When one H2O molecule in GeS2 (amorphous) (at one supercell's bottleneck, with a closest H–S contact of 2.22 Å and its centre 2.45 Å from the nearest atom of the empty host) is calculated with PBE0-D3(BJ) on r2SCAN+rVV10 geometries (remark: not checked against measurements; a learned potential made the glass), the percolation barrier for permeation through the glass, measured from the free gas is -0.13 eV and the energy barrier for diffusion along the easiest path through the glass (highest point minus lowest-energy site) is 0.44 eV.